Relaxed structures from a DFT study of B on C's site next to S on C's site in SiC (P63mc); 4H polytype, on the C site with 4 Si at 1.88 to 1.90 Å and the C site with 4 Si at 1.89 Å

They can include metastable forms, forms that only their symmetry keeps from distorting, and reference structures, such as a clean host or a free molecule. Many lattices were held, and may come from another functional. Learned potentials proposed many of the starting structures, and made any amorphous part.

A supercell with the defect (1 B, 78 C, 1 S and 80 Si atoms, charge -1), relaxed in r2SCAN:
160
Lattice="-6.1558 10.6622 0 7.6948 -2.6655 -10.0772 -12.3116 -5.3311 0" pbc="T T T"
Si -3.069 -0.02 -10.067
Si 0.026 -0.038 -10.066
Si 1.576 2.662 -10.066
Si 0.01 5.337 -10.068
Si 1.606 -2.679 -10.036
Si 4.562 -2.669 -10.04
Si -4.812 2.549 -9.995
Si -1.334 2.542 -10.014
Si -3.076 5.954 -9.842
C -6.155 -5.317 -8.199
C -3.078 -5.332 -8.197
C -7.695 -2.666 -8.191
C -4.619 -2.66 -8.201
C -1.539 -2.665 -8.199
C 1.505 -2.634 -8.152
C 4.657 -2.633 -8.155
C -9.235 0 -8.187
C -6.165 -0.008 -8.191
C -3.078 -0.003 -8.187
C 0.007 0.003 -8.178
C 3.078 0.001 -8.188
C -4.64 2.646 -8.162
C -10.77 2.661 -8.195
C -7.701 2.659 -8.195
C -1.518 2.651 -8.17
C 1.552 2.666 -8.176
C -6.149 5.335 -8.198
C -0.001 5.336 -8.179
C -3.073 5.302 -8.109
Si -4.626 -6.224 -7.574
Si -6.154 -3.551 -7.57
Si -3.076 -3.548 -7.578
Si -0.004 -3.542 -7.552
Si -7.702 -0.895 -7.556
Si -4.62 -0.889 -7.564
Si -1.531 -0.893 -7.557
Si 4.625 -0.88 -7.555
Si -9.241 1.778 -7.557
Si -3.075 1.769 -7.555
Si 3.082 1.772 -7.553
Si -7.688 4.44 -7.572
Si 1.539 4.444 -7.553
Si -3.077 7.139 -7.626
Si 1.533 -0.884 -7.539
Si -6.183 1.76 -7.536
Si 0.023 1.765 -7.537
Si -4.617 4.443 -7.548
Si -1.535 4.44 -7.545
Si 0.002 7.122 -7.545
C -7.709 -6.214 -5.665
C -9.236 -3.554 -5.661
C -6.157 -3.55 -5.675
C -3.078 -3.537 -5.701
C -10.771 -0.887 -5.658
C -7.697 -0.888 -5.663
C -4.62 -0.874 -5.678
C -1.539 -0.886 -5.665
C -12.313 1.773 -5.653
C -9.236 1.779 -5.66
C -6.162 1.774 -5.657
C -3.078 1.781 -5.667
C 0.002 1.778 -5.651
C -10.789 4.435 -5.696
C -7.679 4.431 -5.698
C -4.621 4.444 -5.663
C -1.533 4.44 -5.655
C -6.159 7.105 -5.66
C -3.081 7.122 -5.674
C 1.536 -0.881 -5.647
Si -6.169 -5.339 -5.073
Si -4.612 -2.649 -5.074
Si -9.226 5.327 -5.086
Si -3.077 5.346 -5.055
Si -10.77 -2.663 -5.034
Si -7.697 -2.667 -5.045
Si -1.539 -2.669 -5.043
Si -12.31 0 -5.032
Si -9.232 0.003 -5.033
Si -6.158 0.001 -5.035
Si -3.076 0.003 -5.041
Si -0.002 0.001 -5.029
Si 3.071 0.002 -5.033
Si -10.776 2.669 -5.036
Si -7.697 2.671 -5.032
Si -4.619 2.672 -5.042
Si -1.539 2.669 -5.033
Si -6.159 5.329 -5.035
Si -4.613 7.994 -5.043
Si -1.55 7.995 -5.048
C -7.702 -2.668 -3.159
C -4.635 -2.625 -3.187
C -6.153 -0.001 -3.156
C -3.081 0.002 -3.158
C -13.852 2.665 -3.152
C -4.614 2.67 -3.163
C -12.359 5.326 -3.177
B -9.208 5.316 -3.167
C -3.066 5.333 -3.159
C -7.674 8.02 -3.158
C -9.249 -5.331 -3.145
C -10.774 -2.665 -3.148
C -12.311 -0.012 -3.145
C -9.228 -0.002 -3.145
C -0.004 0.009 -3.144
C -10.785 2.637 -3.143
C -7.678 2.638 -3.146
C -1.542 2.661 -3.149
C -6.122 5.331 -3.147
C -4.617 7.997 -3.149
Si -10.791 6.232 -2.764
Si -10.783 -4.44 -2.518
Si -7.717 -4.443 -2.531
Si -12.316 -1.783 -2.518
Si -9.234 -1.777 -2.519
Si -6.166 -1.769 -2.53
Si -3.066 -1.78 -2.529
Si -13.847 0.884 -2.527
Si -10.774 0.875 -2.518
Si -7.679 0.881 -2.506
Si -4.616 0.898 -2.525
Si -1.548 0.887 -2.505
Si -15.394 3.549 -2.524
Si -12.311 3.546 -2.532
Si -9.227 3.52 -2.517
Si -6.154 3.555 -2.521
Si -3.078 3.557 -2.526
Si -7.662 6.235 -2.52
Si -4.601 6.217 -2.525
Si -6.152 8.894 -2.52
C -6.214 -1.765 -0.663
C -4.615 0.934 -0.652
C -9.17 8.899 -0.657
C -10.789 -4.443 -0.626
C -12.312 -1.778 -0.627
C -9.237 -1.782 -0.627
C -13.848 0.876 -0.631
C -10.766 0.88 -0.624
C -7.671 0.878 -0.615
C -1.552 0.894 -0.617
C -15.392 3.547 -0.628
C -12.324 3.52 -0.624
C -9.214 3.499 -0.603
C -6.152 3.557 -0.62
C -3.075 3.56 -0.629
C -13.885 6.211 -0.626
C -7.64 6.225 -0.601
C -4.598 6.22 -0.625
S -10.781 6.296 -0.582
C -6.15 8.885 -0.623
Si -10.777 -2.665 -0.003
Si -7.696 -2.659 -0.004
Si -15.383 -0.007 -0.002
Si -12.307 -0.006 -0.007
Si -9.213 -0.001 -0.005
Si -0.022 0 -0.002
Si -13.87 2.635 -0.002
Si -4.613 2.673 -0.007
Si -1.542 2.662 -0.006
Si -15.428 5.321 -0.001
Si -4.62 7.995 0
